Within scalar-relativistic MP2, an isolated neutral Zn–Os atom pair (lowest state found, E(AB) − E(A) − E(B)) (remark: not checked against measurements; lacks spin-orbit coupling, which matters here) is found to have an interaction energy (1.6 Å apart) of 10.92 eV, an interaction energy (1.8 Å apart) of 4.065 eV, an interaction energy (2 Å apart) of 1.056 eV, an interaction energy (2.2 Å apart) of -0.102 eV and an interaction energy (2.4 Å apart) of -0.368 eV.
an isolated neutral N–Y atom pair (lowest state found, E(AB) − E(A) − E(B)) was studied in scalar-relativistic r2SCAN (remark: not checked against measurements), where its interaction energy (1 Å apart) equals 37.87 eV, its interaction energy (1.1 Å apart) equals 20.30 eV, its interaction energy (1.2 Å apart) equals 9.893 eV, its interaction energy (1.3 Å apart) equals 3.641 eV, its interaction energy (1.4 Å apart) equals -0.144 eV and its interaction energy (1.5 Å apart) equals -2.391 eV.
Within scalar-relativistic CCSD(T), an isolated neutral Na–Zn atom pair (lowest state found, E(AB) − E(A) − E(B)) (remark: not checked against measurements) is found to have an interaction energy (1 Å apart) of 54.10 eV, an interaction energy (1.1 Å apart) of 34.38 eV, an interaction energy (1.2 Å apart) of 22.66 eV, an interaction energy (1.3 Å apart) of 15.53 eV, an interaction energy (1.4 Å apart) of 11.04 eV and an interaction energy (1.5 Å apart) of 8.035 eV.
an isolated neutral O–Ba atom pair (lowest state found, E(AB) − E(A) − E(B)) was studied in scalar-relativistic PBE0 (remark: not checked against measurements), where its interaction energy (1.1 Å apart) equals 36.38 eV, its interaction energy (1.2 Å apart) equals 18.86 eV, its interaction energy (1.3 Å apart) equals 8.422 eV, its interaction energy (1.4 Å apart) equals 2.207 eV, its interaction energy (1.5 Å apart) equals -1.496 eV and its interaction energy (1.6 Å apart) equals -3.686 eV.